With DFT (r2SCAN), we obtain for the neutral Vac_Hg defect (next to 3 S and 1 Se) in Hg2SSe in No. 156 (supercell of 36 atoms) a mean outward displacement of first-shell atoms from the defect site of -0.137 angstrom and a largest host-atom relaxation distance of 0.251 angstrom.
With DFT (r2SCAN), we obtain for the neutral Vac_Pt defect (site 1 of 2) in intermetallic Pt2Ni2Cu2Al9 in No. 156 (supercell of 45 atoms) a mean outward displacement of first-shell atoms from the defect site of -0.066 angstrom and a largest host-atom relaxation distance of 0.167 angstrom.
Calculations on the neutral Hf_Zr defect (site 2 of 3) in C2Hf4N5Zr3 in No. 1 (supercell of 42 atoms) with DFT (r2SCAN) yield a mean outward displacement of first-shell atoms from the defect site of -0.024 angstrom and a largest host-atom relaxation distance of 0.029 angstrom.
With DFT (r2SCAN), we obtain for a neutral Ti-on-Hf antisite (next to 6 C) in Hf3Ti2C2N3 in R-3m (40-atom cell) a mean outward displacement of first-shell atoms from the defect site of -0.041 angstrom and a largest host-atom relaxation distance of 0.041 angstrom.
Calculations on the neutral Vac_Cu defect in CuSeO4 (copper selenate) in No. 15 (supercell of 36 atoms) with DFT (r2SCAN) yield a mean outward displacement of first-shell atoms from the defect site of 0.189 angstrom and a largest host-atom relaxation distance of 0.314 angstrom.
Calculations on a neutral Sn vacancy (site 1 of 2) in Sn3GeO8 in C222 (36-atom cell) with DFT (r2SCAN) yield a mean outward displacement of first-shell atoms from the defect site of 0.191 angstrom and a largest host-atom relaxation distance of 0.550 angstrom.
With DFT (r2SCAN), we obtain for the neutral B_Al defect in niobium aluminum boride Nb4AlB in No. 124 (supercell of 24 atoms) a mean outward displacement of first-shell atoms from the defect site of -0.077 angstrom and a largest host-atom relaxation distance of 0.079 angstrom.
With DFT (r2SCAN), we obtain for the neutral Vac_Cl defect (2-fold site) in cesium silver chloride Cs2AgCl7 in No. 12 (supercell of 30 atoms) a mean outward displacement of first-shell atoms from the defect site of 0.383 angstrom and a largest host-atom relaxation distance of 0.383 angstrom.
With hybrid DFT (HSE06), we obtain for the neutral Vac_O defect (site 2 of 4) in magnesium zinc oxide MgZn7O8 in No. 12 (supercell of 48 atoms) a mean outward displacement of first-shell atoms from the defect site of -0.052 angstrom and a largest host-atom relaxation distance of 0.189 angstrom.
Calculations on a neutral Rh vacancy in CaRhN in P42/mmc (24-atom cell) with DFT (r2SCAN) yield a mean outward displacement of first-shell atoms from the defect site of 0.052 angstrom and a largest host-atom relaxation distance of 0.086 angstrom.
Calculations on the neutral Vac_Sc defect (next to 3 Au, 4 Ga and 1 Zn) in intermetallic Sc4AuZnGa2 in No. 166 (supercell of 32 atoms) with DFT (r2SCAN) yield a mean outward displacement of first-shell atoms from the defect site of 0.021 angstrom and a largest host-atom relaxation distance of 0.393 angstrom.
Calculations on a neutral Ti vacancy in TiCoAl in I4mm (27-atom cell) with DFT (r2SCAN) (remark: doubtful: the result may have an error that comes from the set-up or the analysis) yield a mean outward displacement of first-shell atoms from the defect site of -0.022 angstrom.
Calculations on a neutral Tl vacancy in TlCdZrF7 in Cmcm (40-atom cell) with DFT (r2SCAN) yield a mean outward displacement of first-shell atoms from the defect site of 0.183 angstrom and a largest host-atom relaxation distance of 0.473 angstrom.
Calculations on the neutral Vac_Na defect in Br2Li4NNa in No. 166 (supercell of 32 atoms) with DFT (r2SCAN) yield a mean outward displacement of first-shell atoms from the defect site of 0.067 angstrom and a largest host-atom relaxation distance of 0.195 angstrom.
With DFT (r2SCAN), we obtain for a neutral Bi-on-Sr antisite in SrCaAgBi in F-43m (32-atom cell) a mean outward displacement of first-shell atoms from the defect site of -0.094 angstrom and a largest host-atom relaxation distance of 0.211 angstrom.
With DFT (r2SCAN), we obtain for the neutral Ta_Nb defect in intermetallic Ta3Nb2Fe in No. 65 (supercell of 24 atoms) a mean outward displacement of first-shell atoms from the defect site of -0.003 angstrom and a largest host-atom relaxation distance of 0.016 angstrom.
With DFT (PBEsol), we obtain for the neutral Vac_Fe defect (14-fold site) in uranium iron silicide UFe5Si3 in No. 123 (supercell of 36 atoms) (remark: doubtful) a mean outward displacement of first-shell atoms from the defect site of -0.015 angstrom and a largest host-atom relaxation distance of 0.044 angstrom.
Calculations on the neutral In_Se defect (next to 2 Cr and 2 In) in chromium indium selenide CrIn2Se4 in No. 74 (supercell of 28 atoms) with DFT (r2SCAN) yield a mean outward displacement of first-shell atoms from the defect site of 0.136 angstrom and a largest host-atom relaxation distance of 0.260 angstrom.
Calculations on a neutral Ge vacancy in BaPd3Ge in Imma (30-atom cell) with DFT (r2SCAN) yield a mean outward displacement of first-shell atoms from the defect site of -0.081 angstrom and a largest host-atom relaxation distance of 0.125 angstrom.
With DFT (r2SCAN), we obtain for the neutral Vac_La defect in intermetallic LaPt3Sn in No. 99 (supercell of 30 atoms) a mean outward displacement of first-shell atoms from the defect site of -0.061 angstrom and a largest host-atom relaxation distance of 0.096 angstrom.
Calculations on a neutral Zn-on-Hg antisite (site 2 of 2) in Hg2Zn3Se5 in Cm (30-atom cell) with hybrid DFT (HSE06) yield a mean outward displacement of first-shell atoms from the defect site of -0.156 angstrom and a largest host-atom relaxation distance of 0.202 angstrom.
Calculations on a neutral In-on-Ca antisite in CaIn2TiO6 in R3 (40-atom cell) with DFT (r2SCAN) yield a mean outward displacement of first-shell atoms from the defect site of -0.097 angstrom and a largest host-atom relaxation distance of 0.125 angstrom.
Calculations on the neutral Vac_Y defect (8-fold site) in intermetallic CaMg5Y4 in No. 123 (supercell of 40 atoms) with DFT (r2SCAN) yield a mean outward displacement of first-shell atoms from the defect site of -0.206 angstrom and a largest host-atom relaxation distance of 0.238 angstrom.
With DFT (r2SCAN), we obtain for the neutral Vac_Zr defect (12-fold site) in N2OZr8 in No. 12 (supercell of 33 atoms) a mean outward displacement of first-shell atoms from the defect site of 0.044 angstrom and a largest host-atom relaxation distance of 0.103 angstrom.